Compound, Space group, Theory, Lowest zone-center optical phonon frequency (negative if imaginary) [cm-1], Phonon-limited basal-plane resistivity at 300 K [micro-ohm cm], c-axis electron-phonon resistivity at 300 K [micro-ohm cm], Electron-phonon coupling constant λ, Electron MFP at 300 K [nm]
YCoAl5, P4/mmm, DFT-PBEsol, 160.8, 7.654, 21.99, 0.187, 17.86